First-principles data

Crystal  Symmetry  Functional  Result  lab value
cubic Pd₃AuH  No. 221  GGA-PBE  lowest optical vibration at Γ 62 cm⁻¹; highest vibration at Γ, without the longitudinal shift 210 cm⁻¹  -
monoclinic Y₂(CO₃)₂(SO₄)  No. 5  G0W0@r2SCAN (with r2SCAN's spin-orbit coupling added)  computed least direct gap by G0W0 with spin-orbit coupling 8.91 eV; computed excess of the least direct gap over the band gap by G0W0 with spin-orbit coupling 0.00 eV  -
monoclinic NbOCl₂  No. 5  r2SCAN+D4  formation energy -2.12 eV/atom  formation enthalpy = -185 kcal/mol
Ba2MgCl6  Fm-3m  r2SCAN+rVV10  density 3.79 g/cm³; energy above competing phases 51 meV/atom; cohesive energy 4.28 eV/atom  -
monoclinic MgGaGeN₃  No. 9  HSE  formation energy -0.60 eV/atom  -
tetragonal TlF  No. 129  the static χ⁽²⁾, static, by perturbation theory  largest static d for like polarisations 0.00 pm/V; powder-averaged static d 0.00 pm/V  -
monoclinic KSeO₂F  No. 9  r2SCANh  computed least direct gap 4.36 eV; density 3.19 g/cm³  -
monoclinic YBiAl₂Se₆  No. 6  DD-r2SCANH with spin-orbit coupling  excess of the least direct gap over the band gap by DD-r2SCANH 0.23 eV  -
monoclinic SrCdSi₂O₆  No. 15  r²SCAN  hole mass in the heaviest direction 7.03 mₑ; holes' distance to the next band at their edge 0.30 eV; electrons' least distance to the next band, among the states near their edge 2.59 eV; holes' least distance to the next band, among the states near their edge 0.08 eV; distance from the electrons' edge to the other spin's 0.00 eV; distance from the holes' edge to the other spin's 0.00 eV  -
orthorhombic BaCoSi  No. 62  a learned potential, which relaxed it where DFT didn't  volume, as a learned potential alone relaxes it 24.46 Å³ per atom; formation energy, as a learned potential alone relaxes it -0.345 eV per atom; energy above rivals, as a learned potential alone relaxes it 91 meV per atom  -
cubic K₃Sc₂V₃O₁₂  No. 230  r2SCAN, of the electrons alone, at long wavelengths  refractive index 1.942; birefringence 0.000  -
NaRuAs  P4/nmm  phonons alone in PBEsol, at 300 K  mean free path of electrons at 300 K 13.2 nm  -